Within ωB97M-V/SMD//B3LYP-D4, the first transition state in the aqueous cleavage of the Zr-N bond of ZrF3-NHZr(OH)3 (a cluster model of the oxidised surface of a nitride of Zr) by HF2⁻ (3 further explicit waters, etchant at 1 mol/L, a path on which the metal first binds the new group; at this point: Zr-F forms) is found to have a Zr-N WBO (bond to leaving group) of 0.47, a net atomic charge of the zirconium centre from intrinsic atomic orbitals of 1.88 e, a leaving N atom charge (IAO) of -0.98 e and a Zr-F WBO (bond being formed) of 0.05.
Within r2SCAN+rVV10, monoclinic Hf₀.₅Zr₀.₅O₂ (P21/c) containing Nb substituents at 12.5% of cation sites, with charge neutrality kept by cation vacancies at 3.12% of cation sites (relaxed lattice parameters and positions (zero stress), one Zr₁₄Hf₁₃Nb₄O₆₄ SQS, no configurational averaging) is found to have an effective coordination number of oxygen of 3.3 and a mean bond distance of O to its bonded neighbours of 2.113 Å.
Within rev-vdW-DF2, CH₃C(C)C* → CH₃CC* + C* on Rh(111) is found to have a stretched C–C distance of the dissociating bond in the transition state of 2.13 Å, a rigid-slab imaginary frequency at the first-order saddle point, given as a positive number of 350 cm^-1, a net Bader charge of the adsorbate at the transition state of -0.60 e and a ZPE correction to the forward barrier of -0.07 eV.
The band of the scissor of SiH2 bonded to C and Si (one mode per cell) at the reacting site after the step SiH3CH3(g) → SiH2CH3* + H* (at an adatom and the nearest rest atom (bare Si and bare Si)) on clean Si(111)-2×2 with adatoms (simulation cell of 1.5 nm²) was studied in GGA-PBEsol (remark: not checked against measurements; the product may have lower forms; rough, from few k-points), where its IR intensity per cell summed over both in-plane directions equals 80 km/mol.